According to DFT (r2SCAN), monoclinic Rb2In2As2O (C2/m, #12) has a m_e* of 0.17 m_0.